First-principles data

| Crystal | Space group | Case | Theory | Remark | Surface energy [J/m2] |
|---|---|---|---|---|---|
| FeIn2Se4 (iron diindium tetraselenide) | I-42m, No. 121 | (101)-oriented surface, 15.4 Å film | r2SCAN+rVV10 | doubtful: it includes the strain energy of another functional's geometry | 0.59 |
| Sn4Cu2Ni | C2/m, No. 12 | (010)-oriented surface, 10.3 Å film | LDA | doubtful: it includes the strain energy of another functional's geometry | 1.02 |
| NiCo3Rh2 | P3m1, No. 156 | (11-20)-oriented surface, 7.7 Å film | vdW-DF-cx | doubtful: it includes the strain energy of another functional's geometry | 3.06 |
| NiIrY2 | Amm2, No. 38 | (010)-oriented surface, 7.7 Å film | PBEsol | - | 1.48 |
| HfY5P6 | C2/m, No. 12 | (010)-oriented surface, 5.9 Å film | PBEsol | - | 1.66 |
| KHBr2 | P63/mmc | (11-20) surface, 10.2 Å film | vdW-DF-cx | doubtful: it includes the strain energy of another functional's geometry | 0.17 |
| NaP | P212121 | (001) surface, 10.0 Å film | r2SCAN+rVV10 | doubtful: it includes the strain energy of another functional's geometry | 0.44 |
| Ti2PtAl3 | Cmmm | (100) surface, 9.5 Å film | LDA | doubtful: it includes the strain energy of another functional's geometry | 2.18 |